According to SevenNet-0 (machine-learned potential), AlSi2TaO8 [I-4m2] has a volume of 10.0 Å³ per atom.